Calculated properties

Within PBEsol, cubic TiCo [Pm-3m] (remark: not the ground state; doubtful) is found to have an average DOS within approximately ±0.2 eV of the Fermi level of 1.066 states/eV per atom.
Within MACE-MPA-0 (machine-learned potential), monoclinic Mo<sub>12</sub>Pt<sub>2</sub>AgAl [P2/m] ((010) in-plane biaxial strain of -3%, no out-of-plane cell relaxation) is found to have an elastic strain energy of 65.93 meV per atom and an avg. in-plane stress (+ = tension) of -25.13 GPa.
Within MACE-MPA-0 (machine-learned potential), hexagonal HfB<sub>2</sub> (+1.6% uniaxial deformation along [0001], cell otherwise fixed) is found to have an elastic strain energy of 3.100 meV per atom and a σ<sub>uniaxial</sub> (tensile > 0) of 6.029 GPa.
Within PBEsol, cubic ordered Sn<sub>0.5</sub>Si<sub>0.5</sub>O<sub>2</sub> [F-43m] (remark: doubtful) is found to have a directionally averaged hole effective mass (harmonic mean) of 2.468 m0.